DFT results

monoclinic IrSb2 (space group P21/c, #14), temp. 600 K by DFT (r2SCAN) → median mean free path of heat carriers 47 nm, median speed of heat-carrying phonons 2.3 km s⁻¹, median relaxation time of heat-carrying phonons 19 ps